DFT results

Compound  Symmetry  Case  Theory  Result
Li2PtGa  F-43m  -  r2SCAN  D(E) averaged from about 0.2 eV below to about 0.2 eV above EF 0.324 states/eV per atom; average vF 9.057 10⁵ m/s
Ge2Si3C3Sn2  #156  +1.5% biaxial strain in the (0001) plane, other dimensions held  rev-vdW-DF2  D(E) averaged from about 0.2 eV below to about 0.2 eV above EF 0.165 states/eV per atom; elastic strain energy 5.050 meV/atom; mean biaxial stress (tension positive) 3.319 GPa
CuAl2-type Ta2Ni  -  -  MS2  D(E) averaged from about 0.2 eV below to about 0.2 eV above EF 0.961 states/eV per atom
NiSe  #129  -  r2SCAN  D(E) averaged from about 0.2 eV below to about 0.2 eV above EF 1.128 states/eV per atom; average vF 3.000 10⁵ m/s
LiPbAlP2  #47  on the lattice of LiPbAlAs2  r2SCAN  D(E) averaged from about 0.2 eV below to about 0.2 eV above EF 0.508 states/eV per atom
ZnCdAl  #99  -3% uniaxial strain along [110], other dimensions held  SCAN  D(E) averaged from about 0.2 eV below to about 0.2 eV above EF 0.247 states/eV per atom; average vF 10.88 10⁵ m/s
SrPbP  #187  -  PBE  D(E) averaged from about 0.2 eV below to about 0.2 eV above EF 0.324 states/eV per atom; average vF 6.585 10⁵ m/s
HgMnSeTe  #166  -  LDA  D(E) averaged from about 0.2 eV below to about 0.2 eV above EF 0.569 states/eV per atom; electron spin polarization in an energy window around EF -33.89 %; maximum spin magnetic moment on a single atom 2.573 μB